Simulation summary

We ran DFT-HSE06 on a sulfur-for-boron substitution in BaIrRhB2 [I-4m2, tetragonal] (1 in 10) and found that its density of states within about 0.4 eV of the Fermi level is 0.220 states/eV per atom.

When Hf2ZrCr2N5 [R-3m, rhombohedral] is calculated with r2SCAN+rVV10, the density of states within about 0.4 eV of the Fermi level is 0.273 states/eV per atom, the spin polarisation near the Fermi level is 0.96 % and the largest spin moment on one atom is 2.559 μB.

When a lutetium-for-yttrium substitution in Y3Rh9Sn3Si2 [P-62m, hexagonal] (1 in 6) is calculated with r2SCAN+SOC, the density of states within about 0.4 eV of the Fermi level is 0.272 states/eV per atom.

We ran DFT-PBEsol on a mercury-for-gold substitution (12-fold site) in Au7Cu2 [P-62m, hexagonal] (1 in 21) and found that its density of states within about 0.4 eV of the Fermi level is 0.313 states/eV per atom.

We ran r2SCAN+rVV10 on Sc substituting for Zr in Zr2VFe3 [R-3m] (1 in 8) (remark: doubtful) and found that its density of states within about 0.4 eV of the Fermi level is 0.750 states/eV per atom, its spin polarisation near the Fermi level is 20.13 %, its net spin moment of the cell is 15.11 μB and its largest spin moment on one atom is 2.454 μB.

When a hafnium-for-niobium substitution (15-fold site) in Nb5AlSn2 [C2/c, monoclinic] (1 in 20) is calculated with v2-sregTM (remark: doubtful: the cells may differ in a second way, such as a distortion that only some of them made, so their differences needn't come from the stated change), the density of states within about 0.4 eV of the Fermi level is 0.627 states/eV per atom.

We ran SCAN+rVV10 on La11ZrZn12Sn12 [P-31m, trigonal] and found that its density of states within about 0.4 eV of the Fermi level is 0.320 states/eV per atom.

We ran DFT-HSE06 on Ta3Nb8 [C2/m] and found that its density of states within about 0.4 eV of the Fermi level is 1.183 states/eV per atom.

When Chevrel-phase NaMo6Se8 is calculated with MS-B86bl, the density of states within about 0.4 eV of the Fermi level is 0.490 states/eV per atom.

We ran DFT (LDA) on In4Ga3As2Sb5 [P1, triclinic] and found that its density of states within about 0.4 eV of the Fermi level is 0.512 states/eV per atom.

When a titanium-for-tantalum substitution in AlB2-type tantalum diboride [P6/mmm, hexagonal] (1 in 8) is calculated with TPSS, the density of states within about 0.4 eV of the Fermi level is 0.308 states/eV per atom.

When a gold-for-zinc substitution in Mg2IrZn2 [C2/c, monoclinic] (1 in 12) is calculated with DFT-HSE06, the density of states within about 0.4 eV of the Fermi level is 0.271 states/eV per atom.

We ran DFT-r2SCAN on Cd substituting for Pd in PdAuAgIn [I-4m2] (12.5% Cd) and found that its density of states within about 0.4 eV of the Fermi level is 0.328 states/eV per atom.

When a silver-for-niobium substitution in L12 NbRu3 (1 in 8) is calculated with DFT-r2SCAN, the density of states within about 0.4 eV of the Fermi level is 1.083 states/eV per atom.

When Pd25Ge9 [P-3, trigonal] is calculated with r2SCAN+SOC, the density of states within about 0.4 eV of the Fermi level is 0.414 states/eV per atom.

We ran DFT-r2SCAN on neutral antisite aluminum on the ruthenium sublattice (site 2 of 3) in Ti2Ru3Ir3Al4 [Imm2, orthorhombic] (24-atom cell) and found that its density of states within about 0.4 eV of the Fermi level is 0.187 states/eV per atom.

When a neutral Au-on-Se antisite (next to 2 Cr and 1 Se) in CrAuSe4 [P2/m] (24-atom cell) is calculated with DFT-PBEsol, the density of states within about 0.4 eV of the Fermi level is 0.320 states/eV per atom, the spin polarisation near the Fermi level is 4.31 %, the net spin moment of the cell is 0.182 μB and the largest spin moment on one atom is 2.726 μB.

When a lutetium-for-scandium substitution in ScAgZn2 [Fm-3m, cubic] (1 in 8) is calculated with DFT-HSE06, the density of states within about 0.4 eV of the Fermi level is 0.300 states/eV per atom.

When a neutral oxygen vacancy (next to 1 Sn) in Ba4SrSn3O12 [Im-3m, cubic] (40-atom cell) is calculated with DFT-HSE06 (remark: doubtful: a missing or small moment may come from starting with too little spin, or none), the density of states within about 0.4 eV of the Fermi level is 0.588 states/eV per atom.

When arsenic monoxide [P-1, triclinic] is calculated with r2SCAN+D3(BJ), the density of states within about 0.4 eV of the Fermi level is 0.069 states/eV per atom, the shear modulus (Hill average) is 24.37 GPa, the Young's modulus (Hill average) is 59.96 GPa and the Poisson's ratio (Hill average) is 0.230.

We ran rev-vdW-DF2 on SnNi2SeS2 [C2/m, monoclinic] and found that its density of states within about 0.4 eV of the Fermi level is 0.538 states/eV per atom.

When La2Ru3CoGa4 [C222] is calculated with r2SCAN+SOC (remark: doubtful: the average over energy may be far from the value at the Fermi level itself, and can even change the other way), the density of states within about 0.4 eV of the Fermi level is 0.668 states/eV per atom.

We ran rMS-RPBEl on HfZrMnFe [F-43m, cubic] and found that its density of states within about 0.4 eV of the Fermi level is 0.863 states/eV per atom and its largest spin moment on one atom is 0.000 μB.

When a sulfur-for-phosphorus substitution (next to 3 Nb and 3 Ti) in TiNb3C2P2 [P3m1, trigonal] (1 in 8) is calculated with DFT-r2SCAN, the density of states within about 0.4 eV of the Fermi level is 0.302 states/eV per atom.